Calculated properties

Hf3SiN2 (P6_3/mmc, no. 194) / r²SCAN / formation energy: -1.42 eV/atom